r2SCAN gives IrLaC₂ (#76) a ΔHf of -0.49 eV atom⁻¹. MS-PBEl gives Ti2Al (Cmcm) a ΔHf of -0.30 eV atom⁻¹. optPBE-vdW gives Ta3RhFe2Al3 (P-62m) a ΔHf of -0.40 eV atom⁻¹. LDA predicts that Ni₂AgSbTe₄ (#121) (remark: doubtful: it includes the strain energy of another functional's geometry) has a ΔHf of 0.06 eV atom⁻¹. TM gives ordered MgS₀.₅Se₀.₅ (#141) (remark: doubtful: it includes the strain energy of another functional's geometry) a ΔHf of -1.42 eV atom⁻¹. SevenNet-0 (machine-learned potential) predicts that ZnNi5 (Cmmm) has a ΔHf of -0.08 eV atom⁻¹. r2SCAN gives Sn5Se2Te3 (Immm) a ΔHf of -0.31 eV atom⁻¹. PBEsol predicts that Ga₃CuNd (#107) has a ΔHf of -0.53 eV atom⁻¹. PBEsol predicts that Cr₅V₃ (#123) has a ΔHf of -0.09 eV atom⁻¹. PET-OMat-S (machine-learned potential) predicts that NiPtHf₂ (#11) has a ΔHf of -0.83 eV atom⁻¹. OFR2 predicts that Ni₄CuCo₃ (#123) (remark: doubtful: it includes the strain energy of another functional's geometry) has a ΔHf of 0.00 eV atom⁻¹. optB86b-vdW predicts that GaCoV₂ (#71) (remark: doubtful: it includes the strain energy of another functional's geometry) has a ΔHf of -0.25 eV atom⁻¹.